First-principles data

Crystal & Case & Functional & Remark & Result \\
\hline
H-terminated Si(111) (one H per surface Si atom) & etch step (*Si)3Si• + ClF3(g) → (*Si)3SiF + ClF2(g) (the dangling bond taking F from ClF3), simulation box with 1.15 nm² in-plane area & HSE06-D3(BJ)//r²SCAN+rVV10 & not checked against measurements; includes a rearrangement after desorption; other bonds change too & desorption energy of the gas-phase product -0.36 eV \\
hydroxylated (101) surface of α-cristobalite SiO2, 4.9 OH nm⁻², all single silanols & reaction O-SiMe3* + Sn(NMe2)4 → O-Sn(NMe2)3* + SiMe3(NMe2) (inhibitor's displacement; following O-H* + SiMe3(NMe2) → O-SiMe3* + HNMe2; the grafted Si is bonded to one O of the surface), slab model with a 1.63 nm² lateral cell & HSE06-D3(BJ)//r²SCAN+rVV10 & not checked against measurements; includes a rearrangement after desorption & desorption energy of the gaseous product -0.34 eV \\
otherwise clean Si0.5Ge0.5(001)-(2×1) strained to the Si lattice constant (−2.0%) & reaction H* + H* → H2(g) (recombinative desorption) at neighbouring atoms of two dimers in one row (Si-H and Si-H), slab model with a 2.36 nm² lateral cell & r²SCAN+rVV10 & not checked against measurements; includes a rearrangement after desorption; one random arrangement of the alloy & desorption energy of the gaseous product -0.07 eV \\
OH-terminated amorphous HfO2 (6.7 OH/nm²) & reaction O-H* + O-Hf(C5H5)(NMe2)2* → (O)2Hf(C5H5)(NMe2)* + HNMe2 (later ligand exchange; following O-H* + HfCp(NMe2)3 → O-Hf(C5H5)(NMe2)2* + HNMe2; the grafted Hf is bonded to one O and one OH of the surface), slab model with a 1.19 nm² lateral cell & rev-vdW-DF2//r²SCAN+rVV10 & not checked against measurements; includes a rearrangement after desorption; one patch of a glass that a learned potential made & desorption energy of the gaseous product -0.29 eV \\